Simulation summary

Q: What does r2SCAN meta-GGA give for Mg₄SrGe₃ (P4/mmm, No. 123)?
A: The rigidity modulus is 43 GPa and the modulus of elasticity in tension is 102 GPa.

Q: What does r2SCAN meta-GGA give for Co5Si (P-3m1)?
A: The heat of formation is -0.1 eV/atom.